Calculated properties

Within r2SCAN+rVV10, SiMe3Cl adsorbed on bare θ-TaN(0001), ending in Ta (coverage 1.12 per nm², intact) (remark: the surface is metastable, as it has a lower form; at best metastable, as a reacted form is lower in r2SCAN+rVV10) is found to have a shortest Cl_ads–Ta_surf bond distance of 2.56 Å, a largest change in silicon-chlorine bond length on adsorption of 0.199 Å and a largest change in silicon-carbon bond length on adsorption of -0.020 Å.